DFT results

Task: estimate the EAM (force field) result for Au3Cu2 (P-3m1) (+3.6% uniaxial strain along [11-20]).
Answer: strain energy per atom 0.995 meV per atom and longitudinal stress in uniaxial tension (+) or compression (−) 0.843 GPa

Q: What does r2SCAN meta-GGA give for ScNi4Zn (F-43m) (-0.75% biaxial strain in the (001) plane)?
A: The crystallographic density Dx is 7.726 g/cm³, the mean NN distance is 2.469 Å, the d_min(Zn–first shell) is 2.752 Å, the maximum first-shell bond length around zinc is 2.888 Å and the (001) out-of-plane strain is 0.755 %.

Q: What does r²SCAN+D3(BJ)-ATM give for Ti₃W₅ (No. 229)?
A: The mean atomic volume is 16 Å³/atom.

Q: What does PET-MAD-S 1.6 (machine-learned potential) give for TiAgGe₂ (No. 129)?
A: The G_VRH is 34.88 GPa, the E_Hill is 94.26 GPa, the c11 is 149.5 GPa, the c12 is 136.0 GPa, the c13 is 68.64 GPa and the c33 is 131.0 GPa.

Task: estimate the HSE12+SOC result for Pb3CdTe4 (R-3m) (+2.4% biaxial strain in the (0001) plane, other dimensions held).
Answer: theoretical lowest direct band-gap energy E_dir 0.636 eV

Q: What does DFT-LDA give for MgSn₄S₅ (No. 87) (remark: doubtful: it includes the strain energy of another functional's geometry)?
A: The formation energy is -0.7 eV atom⁻¹.

Task: estimate the SCAN+rVV10 result for HgAl₄Sb₄Te (No. 160).
Answer: theoretical band-gap energy 1.0 eV

Task: estimate the DFT (PBEsol) result for PuFe₃B₂ (No. 191) (remark: doubtful).
Answer: bulk modulus K 228 GPa

Q: What does rev-vdW-DF2 give for C₃IN (No. 11) (pressure: 3 GPa)?
A: The mean atomic volume is 17 Å³/atom.

Task: estimate the MACE-MPA-0 (machine-learned potential) result for SrPtMnGe₂ (No. 119).
Answer: bulk modulus K 78 GPa

Task: estimate the r2SCAN meta-GGA result for Ca₂Ag₂ZrSe₄S (No. 8).
Answer: mean atomic volume 24 Å³/atom

Q: What does r2SCAN meta-GGA give for Sc₃Fe₂Ru₆Ni (No. 166) (remark: doubtful)?
A: The mean atomic volume is 15 Å³/atom.

Q: What does EAM (force field) give for PtPd7 (Cmmm) (+3% uniaxial strain along [001])?
A: The strain energy per atom is 3.811 meV per atom and the longitudinal stress in uniaxial tension (+) or compression (−) is 2.751 GPa.

Task: estimate the HSE06 hybrid DFT result for PbSnCdTe₃ (No. 44).
Answer: N(E) within ~0.2 eV of EF 0.056 states/eV per atom

Task: estimate the SevenNet-l3i5 (machine-learned potential) result for Pt₄Rh (No. 87).
Answer: mean atomic volume 15 Å³/atom

Q: What does HSE06+D3(BJ) give for C₂H₄N₂Te₂ (No. 14)?
A: The theoretical lowest direct band-gap energy E_dir is 1.839 eV.

Q: What does PET-OMat-S (machine-learned potential) give for Ti₂Pd₂GaSb (No. 40)?
A: The formation energy is -0.6 eV atom⁻¹.

Q: What does WC give for La2FeTe (R-3m) (on the lattice of La2GaTe)?
A: The net spin moment is 0.3 μB per atom.

Q: What does HSE06+D3 give for CdSbO₂F (No. 11) (uniaxially strained by -1% along [010])?
A: The lattice constant a is 5.422 Å, the unit cell dimension b is 3.891 Å, the cell length c is 7.502 Å, the crystallographic density Dx is 6.044 g/cm³, the mean NN distance is 2.062 Å and the d_min(O–first shell) is 1.961 Å.

Q: What does r²SCAN+rVV10 give for Y₂FeMoCSi₂ (No. 8)?
A: The mean atomic volume is 16 Å³/atom.

Task: estimate the DFT (PBEsol) result for Mg4Pt2GaSn (P-6m2) (-0.5% uniaxial strain along [1-100]).
Answer: mean atomic volume 18 Å³/atom

Q: What does r2SCAN meta-GGA give for LuScO₃ (No. 160)?
A: The hole effective mass (harmonic mean over directions) is 0.970 mₑ.

Q: What does r2SCAN meta-GGA give for YbAg₂P₂ (No. 164)?
A: The N(E) within ~0.2 eV of EF is 0.906 states/eV per atom, the G_VRH is 34.95 GPa, the E_Hill is 91.97 GPa, the c11 is 131.3 GPa, the c12 is 58.30 GPa and the c13 is 63.35 GPa.

Task: estimate the SCAN result for KNiO6I (P312) (+2.4% uniaxial strain along [0001]).
Answer: median ħω of optical transitions 4.506 eV